Calculated properties

parallel bilayer of InSe in AbbA AbbA stacking, stacking sequence read from the bottom up, capital letters denote anions | HSE06-D3(BJ) on r2SCAN+rVV10 geometries (remark: not checked against measurements; sensitive to the layer spacing, which this method didn't relax) | relative energy with respect to AbbA BccB stacking 138.06 meV per unit cell